InGaZnO₄ in the amorphous phase, Zn atom (neighbours O at 1.94, 1.95, 1.95 and 2.26 Å; nearest metal Zn at 3.15 Å; 2.22 Å from the defect) at an O vacancy (charge +2; the missing O was bonded to 2 Ga and 1 Zn; nearest metals Ga at 2.1 Å, Zn at 2.2 Å, Ga at 2.6 Å, Zn at 3.0 Å and In at 3.2 Å) | LAK on r²SCAN geometries (remark: such values missed their lab check; a learned potential made the glass) | quadrupole coupling C_Q of ⁶⁷Zn 28.2 MHz | field-gradient asymmetry η 0.07
As1 Ga1, ruthenium interstitial, ground-state structure at each charge state q | DFT-HSE06 | relaxation volume (charge +2, Fermi level at the valence band top) 6.4 Å³ | relaxation volume (charge +2, Fermi level at the conduction band bottom) 43.9 Å³ | slope of the formation energy with tensile biaxial strain in the (001) plane (charge +2, Fermi level at the valence band top) -33 meV/% | slope of the formation energy with tensile strain under uniaxial stress along [110] (charge +2, Fermi level at the valence band top) -16 meV/%